Simulation summary

## amorphous WO3, reaction W-O + H2S → W-SH + H-O of one molecule with one W-O bond, at one 2.02 Å bond picked as typical, with the attacked W bonded to 5 O, and the leaving O to 2 W at an angle of 170° to the bond, at the transition state
r²SCAN+rVV10 results
remark: a learned potential made the glass; its cells are open ones, with large voids; the attacked bond doesn't fully break
net Bader charge of the tungsten atom under attack: 2.80 e
QTAIM charge of the leaving O atom: -1.14 e
Bader effective charge of the S atom originating from the molecule: -0.43 e
Bader charge on the transferred H atom: 0.59 e